With r2SCAN, we obtain for (0001) cleavage through a layer of substitutional As on Ru sites in hexagonal Ru (ruthenium) (P63/mmc) (Γ_As = 3.95 nm⁻² (1 per 4 primitive 2D cells), cell charge q = 0, cleaved between atomic planes spaced by 2.13 Å) (remark: r2SCAN probably overstates the clean faces' magnetism) an energy per unit area to pull the two halves far apart without relaxation of 4.569 J m⁻².
With r2SCAN, we obtain for decohesion at a (111) layer of interstitial hydrogen atoms in cubic Rh (rhodium) (Fm-3m) (H coverage of the plane 15.99 atoms nm⁻² or 1 per primitive 1×1 cell, no net cell charge, cleavage through a 2.19 Å interlayer gap) an energy per unit area to pull the two halves far apart without relaxation of 3.068 J m⁻².
Calculations on (100) cleavage through a layer of substitutional S on N sites in cubic TiN (titanium nitride) (Fm-3m) (S at 2.79 atoms per nm² = 1 per 4 primitive cells of the plane, no net charge, fracture between atomic planes spaced 2.12 Å, Ti+N-terminated on both sides) with r2SCAN yield a rigid decohesion energy at an opening of 2.2 Å of 2.776 J m⁻² and an energy per unit area to pull the two halves far apart without relaxation of 3.067 J m⁻².
Calculations on (111) cleavage through a layer of substitutional Bi on Cu sites in cubic Cu (copper) (Fm-3m) (Bi coverage of the plane 18.09 atoms nm⁻² or 1 per primitive 1×1 cell, no net cell charge, cleavage through a 2.06 Å interlayer gap) with r2SCAN (remark: the guests by themselves already part the crystal) yield a rigid decohesion energy at an opening of 0.25 Å of 0.060 J m⁻², a rigid decohesion energy at an opening of 0.45 Å of 0.156 J m⁻², a rigid decohesion energy at an opening of 0.58 Å of 0.225 J m⁻², a rigid decohesion energy at an opening of 0.65 Å of 0.260 J m⁻², a rigid decohesion energy at an opening of 0.9 Å of 0.385 J m⁻² and a rigid decohesion energy at an opening of 1.4 Å of 0.594 J m⁻².